DFT results

the aqueous oxidation of the Ge-Ge bond of Ge(OH)3-GeH3 (a cluster model of germanium) by peracetic acid with HF, 3 further explicit waters, etchant at 1 mol/L, its parts already together, multistep oxidation
functional: PBE0-D3(BJ)/SMD//B3LYP-D4
remark: this method missed its lab check
Gibbs free energy of the reactant complex relative to the separated reactants at 25 °C: 11.5 kJ mol⁻¹
ΔG of TS1 for Ge-F bond formation at 25 °C with respect to the separate reactants: 52.6 kJ mol⁻¹
Gibbs energy change from the separated reactants to the first intermediate (adduct) at 25 °C: 15.9 kJ mol⁻¹
G_rel of the 2nd TS (3 H transfers, T = 25 °C, zero at isolated reactants): 61.1 kJ mol⁻¹
Gibbs energy ΔG of the 2nd intermediate (addition complex) relative to the infinitely separated reactants at 25 °C: 56.0 kJ mol⁻¹
free energy of the Ge–O bond-forming transition state TS3 relative to the isolated reactants at 25 °C: 87.0 kJ mol⁻¹

reaction in water in which HF, acting with H3PO4, cleaves the Si–N bond of a Si(CH2SiH3)(OH)2-NHSiH3 cluster used to model SiCN, 3 further explicit waters, etchant at 1 mol/L, its parts already together, associative path
functional: PBE0-D3(BJ)/SMD//B3LYP-D4
remark: this method missed its lab check
Gibbs free energy of the reactant complex relative to the separated reactants at 25 °C: 15.5 kJ mol⁻¹
ΔG‡(TS1) vs. separated reactants (Si–F formation + H transfer, 25 °C): 45.2 kJ mol⁻¹
Gibbs free energy of the intermediate (adduct) relative to the separated reactants at 25 °C: -6.0 kJ mol⁻¹
relative free energy of TS2 at 25 °C (Si-N cleavage, separated reactants taken as zero): 1.7 kJ mol⁻¹
Gibbs energy ΔG of the post-reactive complex relative to the reactants at infinite separation (25 °C): -59.7 kJ mol⁻¹

aqueous Si-O scission with H2PO4⁻ as the etching species (Si(OSiH3)2(OH)-OH cluster for SiO2), 3 further explicit waters, etchant at 1 mol/L, associative path
functional: ωB97M-V/SMD//B3LYP-D4
remark: this method missed its lab check
Gibbs free energy of the reactant complex relative to the separated reactants at 25 °C: 9.7 kJ mol⁻¹
ΔG of TS1 for Si-O bond formation at 25 °C with respect to the separate reactants: 32.7 kJ mol⁻¹
Gibbs energy change from the separated reactants to the first intermediate (adduct) at 25 °C: 30.4 kJ mol⁻¹
relative Gibbs energy of TS2 (hydrogen transfer, 25 °C, separated reactants as zero): 47.0 kJ mol⁻¹
Gibbs energy ΔG of the 2nd intermediate (addition complex) relative to the infinitely separated reactants at 25 °C: 43.2 kJ mol⁻¹
Gibbs free energy of TS3 (Si-O bond cleavage) relative to the separated reactants at 25 °C: 44.3 kJ mol⁻¹

silicon nitride wet-etch step in which H2O cleaves the Si-N bond of the model cluster SiF3-NHSi(NH2)3 in aqueous solution, 3 further explicit waters, in pure water, associative path
functional: r2SCAN-D4/SMD//B3LYP-D4
remark: this method missed its lab check
Gibbs free energy of the reactant complex relative to the separated reactants at 25 °C: 5.8 kJ mol⁻¹
Gibbs energy change from the separated reactants to the first intermediate (adduct) at 25 °C: 0.7 kJ mol⁻¹
Gibbs energy ΔG of the 2nd intermediate (addition complex) relative to the infinitely separated reactants at 25 °C: -43.3 kJ mol⁻¹
Gibbs free energy of TS3 (H transfer) relative to the separated reactants at 25 °C: -0.4 kJ mol⁻¹
relative free energy ΔG of the adduct INT3 at 25 °C with the separated reactants as reference: -25.5 kJ mol⁻¹
Gibbs free energy of TS4 (Si–N cleavage and H transfer) relative to the separated reactants at 25 °C: -14.2 kJ mol⁻¹